{"formula": "the gas-phase ion-pair formation e⁻ + GeMe3(NH2) → GeMe3⁺ + NH2⁻ + e⁻", "xc": "ωB97M-V//ωB97X-D3(BJ)", "remark": "not checked against measurements", "0 K thermochemical limit for the reaction [eV]": 9.35}
{"formula": "a-InGaZnO (In:Ga:Zn = 3:2:1) with one O atom replaced by Cl", "case": "O site coordinated by one Ga (1.89 Å), one Zn (1.94 Å) and two In (2.18, 2.49 Å) in the pristine host, Fermi level at CBM, relative to ½Cl2 and ½O2", "xc": "HISS", "remark": "a learned potential made the glass; not checked against measurements; one site in one model", "E_form, charge state +1 [eV]": 2.32, "E_form, charge state -1 [eV]": 4.36}
{"formula": "α-quartz SiO2", "sg": "P3_221", "case": "zirconium substitutional on silicon, spin-polarized, total moment 0 μB at charge state 0 and 1 μB at charge state -1", "xc": "HISS", "remark": "the same atoms are lower as another defect", "mass-weighted atomic displacement between the relaxed 0 and -1 charge states [amu^½ Å]": 4.69, "largest atomic displacement between the 0 and -1 charge states [angstrom]": 0.53}
{"formula": "gas-phase dissociative electron attachment e⁻ + Mg(NMe2) → Mg + NMe2⁻", "xc": "PBE0-D3(BJ)//ωB97X-D3(BJ)", "remark": "not checked against measurements", "0 K thermochemical limit for the reaction [eV]": 0.84}
{"formula": "pristine Mo(110)", "case": "reaction NMe3 → C3H8N* + H* (by C-H scission; NMe3 = trimethylamine), A = 1.12 nm² per cell", "xc": "rev-vdW-DF2//r2SCAN+rVV10", "remark": "not checked against measurements", "reaction energy from the separated reactants to the adsorbed products [eV]": -1.89}
{"formula": "monoclinic HfO2", "sg": "P2_1/c", "case": "rhodium at an interstitial site, spin-polarized, total moment 0 μB at charge state +3 and 1 μB at charge state +2", "xc": "DD-r2SCAN", "remark": "a lower electronic state was found; such values missed their lab check", "photon energy of vertical emission on electron capture at charge +3, if radiative [eV]": 2.65}
{"formula": "Ge(100)-(2×1), with one H on each dimer atom", "case": "band of the rock of CH3 bonded to C (mixed with the skeletal bend at N bonded to two C and Hf; skeletal bend at Hf bonded to Ge and three N; the 4th highest in wavenumber of 4 such; 2 modes per cell) at the reacting site after the step Ge-H* + Hf(NEtMe)4 → Ge-Hf(NEtMe)3* + HNEtMe, 1.3 nm² cell", "xc": "PBEsol", "remark": "not checked against measurements; the product may have lower forms; rough, from few k-points", "total in-plane IR intensity per cell (both components added) [km/mol]": 41}
{"formula": "SiCl3N(C(CH3)(NCH3))(CH3) adsorbed on Ni/Si-terminated NiSi(111)", "xc": "rev-vdW-DF2", "remark": "this method missed its lab check; a lower, chelated state may have been missed", "E_ads (negative if bound) [eV]": -1.23, "E_f vs. CH4(g), NH3(g), SiH4(g), HCl(g) and H2(g) [eV]": 0.23}